crystal & space group & case & functional & remark & result \\
\hline
AuLiI2 & R3m & - & PBEsol & without LO-TO splitting & highest-frequency Γ mode without LO–TO splitting 289 1/cm \\
HgZnSeTe & R3m & - & PET-OMAD-S+D3(BJ) (machine-learned potential) & - & mean atomic volume 27 A^3/atom \\
CdInGaO4 & Imma & -2.25% biaxial strain in the (100) plane & PBE & - & electron band mass 0.17 m_0 \\
Zr4PtZn & C2/m & -1% biaxial strain in the (001) plane & MACE-MPA-0 (machine-learned potential) & - & mean atomic volume 20 A^3/atom \\